at 0 K, r2SCAN predicts that KAlF₄ (potassium tetrafluoroaluminate) (space group Cm) has a largest clamped electro-optic coefficient of 1.38 pm/V, a clamped (n³r)_max of 3.5 pm/V and a maximum ratio of clamped n³r to the dielectric constant in the field direction of 0.56 pm/V. PBEsol gives CaAu₂ (space group I4/mmm) an ωln of 6.7 meV and a λ⟨ω²⟩ of 36 meV². r2SCAN predicts that Cs₃ZnAlO₄ (space group C2) has a heat of formation of -2.01 eV/atom. phonons alone in PBEsol, at 300 K predicts that Ni₃Pd₃Ge₂Si (space group P6̄2m) has an electron mean free path at 300 K of 11.7 nm. r2SCAN predicts that LiPt₂Ga (space group I4/mmm) has a crystal density of 14.26 g/cc, an E_coh of 4.74 eV/atom and a DOS at the Fermi level of 0.202 per eV per atom. an optimally tuned hybrid (PBE-based) predicts that AlOBr (space group Pmmn) has an optimally tuned short-range exact-exchange fraction of 47.1 % and a mean-square spread of the Wannier orbital chosen for optimal tuning of 1.65 Å². HSE06 predicts that K2Nb2WO9 (space group P3m1) has a theoretical energy gap of 3.50 eV. r2SCAN predicts that Sc₂CSb (space group P6₃/mmc) has a heat of formation of -0.87 eV/atom.